compound; symmetry; system; functional; remark; result
(11-20) SrPtZn surface; P-6m2, #187; 8.6 Å film; r2SCAN meta-GGA; doubtful; electronic density of states near the Fermi level (within about 0.2 eV) 0.423 states/eV per atom
Rh4InSn6; I-42m; (100) surface, 10.3 Å film; r2SCAN meta-GGA; -; electronic density of states near the Fermi level (within about 0.2 eV) 0.399 states/eV per atom
WMo; Amm2; -; HSE06 hybrid DFT; -; electronic density of states near the Fermi level (within about 0.2 eV) 0.387 states/eV per atom
(100) BaGa2Ge2 surface; I4/mmm, #139; 13.4 Å film; HSE06 hybrid DFT; doubtful; electronic density of states near the Fermi level (within about 0.2 eV) 0.368 states/eV per atom
Pt4Cu; R-3m, #166; -; BEEF-vdW; -; electronic density of states near the Fermi level (within about 0.2 eV) 1.321 states/eV per atom
(11-20) YNi4ZnSn2 surface; R-3m, #166; 8.4 Å film; DFT-LDA; -; electronic density of states near the Fermi level (within about 0.2 eV) 0.696 states/eV per atom
RaTe; -; (110) thin film, about 13 Å thick, with Cd for the outermost Ra; r2SCAN meta-GGA; -; electronic density of states near the Fermi level (within about 0.2 eV) 0.481 states/eV per atom
(11-20) Fe2Co3Ni2 surface; R3m, #160; 3.7 Å film; r2SCAN+rVV10; -; "electronic density of states near the Fermi level (within about 0.2 eV) 0.723 states/eV per atom; spin polarization P close to the Fermi level -56.38 %; largest atomic spin magnetic moment 3.217 Bohr magnetons"
(001) ZrTaSi surface; I4/mmm, #139; 21.9 Å film; HSE06 hybrid DFT; -; electronic density of states near the Fermi level (within about 0.2 eV) 0.432 states/eV per atom
NiZn2Al6; P-62m, #189; -; r2SCAN meta-GGA; -; electronic density of states near the Fermi level (within about 0.2 eV) 0.278 states/eV per atom
(100) Ga2AsSb surface; P2_1, #4; 11.4 Å film; r2SCAN meta-GGA; -; electronic density of states near the Fermi level (within about 0.2 eV) 0.200 states/eV per atom
LaRuSn; -; (001) thin film, about 10 Å thick (on the ordered crystal's own axes), with Lu for the outermost La; DFT (PBEsol); -; electronic density of states near the Fermi level (within about 0.2 eV) 0.679 states/eV per atom
(10-10) GaAl2C surface; P6_3/mmc, #194; 13.2 Å film; DFT (PBEsol); -; electronic density of states near the Fermi level (within about 0.2 eV) 0.173 states/eV per atom
Au5Zn2Ga2; -; (001) thin film, about 10 Å thick (on the ordered crystal's own axes), with Cu for the outermost Au; HSE06 hybrid DFT; -; electronic density of states near the Fermi level (within about 0.2 eV) 0.226 states/eV per atom
Ca2PtAu; Amm2; (010) surface, 3.9 Å film; MS-PBEl; doubtful; electronic density of states near the Fermi level (within about 0.2 eV) 0.617 states/eV per atom
(0001) Sr3RhN3 surface; P6_3/m, #176; 13.1 Å film; r2SCAN+SOC; -; electronic density of states near the Fermi level (within about 0.2 eV) 0.804 states/eV per atom